Calculated properties

Ti2ZrMoS8 in P2/m, on the lattice of Ti2ZrMoSe8 / HSEsol / magnetization M: 0.2 Bohr magnetons per atom
CoPd2 in #12, AFM stacking of FM (010) layers / HSE12s / magnetization M: 0.0 Bohr magnetons per atom